DFT results

| crystal | symmetry | case | theory | result |
|---|---|---|---|---|
| InGa3As4 | Cm | (010) surface, 4.1 Å thick film | revTPSS | ionization potential 5.50 eV |
| Ag2CuIn | P3m1 | - | DFT-PBEsol | elastic tensor component C13 76.22 GPa; elastic tensor component C33 158.1 GPa; elastic tensor component C44 28.98 GPa; Poisson's ratio (Voigt–Reuss–Hill average) 0.385; longitudinal wave velocity of the polycrystalline aggregate 3.716 km s⁻¹; transverse elastic wave velocity in the polycrystal 1.606 km s⁻¹ |